Calculated properties

* low-density amorphous InGaZnO4 (5.53 g/cm³), O atom (of a hydroxyl; neighbours In at 2.08 Å (which has 4 O), In at 2.15 Å (5 O); H at 0.981 Å; 0.98 Å from the defect) at an O vacancy holding two H (charge +2; as one H on metal and a hydroxyl; the missing O was bonded to 4 In; nearest metals In at 2.3 Å, In at 2.3 Å, In at 2.3 Å, In at 2.6 Å and Ga at 3.6 Å): r²SCAN (remark: such values missed their lab check; a learned potential made the glass; the sign means little, as η is near 1) ¹⁷O quadrupole coupling C_Q (eQV_zz/h) 6.30 MHz, asymmetry ηQ of the quadrupole coupling tensor 0.82